Calculated properties

With HSE06, we obtain for Al(Ga) (site 2 of 6) in monoclinic ordered GaAs₀.₂₅Sb₀.₇₅ (space group No. 8) (3.12% Al) a cell length a of 14.76 angstrom, a unit-cell parameter b of 8.522 angstrom, a lattice parameter c of 7.375 angstrom, an avg. dopant–NN distance (4 neighbors) of 2.586 angstrom and a relative change in volume per atom of -0.025 %.
Calculations on orthorhombic Zn₃SSeTe (space group No. 44) with r2SCAN yield an average electron effective mass of 0.14 mₑ.
Calculations on Hf(Cu) in stannite Cu₂CdGeTe₄ (1 in 8) with LDA yield a theoretical HOMO-LUMO energy gap ΔE_HL of 0.000 eV.
Calculations on the (110) surface of Mg2Rh3In (space group P4/mmm) (8.9 Å film) with SCAN+rVV10 (remark: doubtful: it includes the strain energy of another functional's geometry) yield a surface energy γ of 1.84 J m⁻².
Calculations on tetragonal uranium(IV) oxysulfide (UOS) (space group No. 129) with r2SCAN (remark: doubtful) yield a N(E) within ~0.2 eV of E_F of 0.169 states/eV per atom and a spin polarisation in the vicinity of the Fermi level of 81.59 %.
With SCAN0, we obtain for Cu(Ni) in cubic Ra₂IrNiO₆ (space group No. 225) (1 in 4) (remark: doubtful: the cell's symmetry or starting geometry may have kept it from a lower structure) a theoretical HOMO-LUMO energy gap ΔE_HL of 0.000 eV.
With PBEsol, we obtain for Ba(Cs) (6-fold site) in monoclinic Cs₃IrF₆ (space group No. 12) (1 in 9) a total spin moment per cell of 1 μ_B and a largest local spin magnetic moment μ_spin of 0.607 μ_B.
Calculations on the orthorhombic Ge₂Si (1 1 0) surface (space group No. 36) (11.8 Å film, hydrogen-capped) with HSE06 yield an IP of 4.78 eV.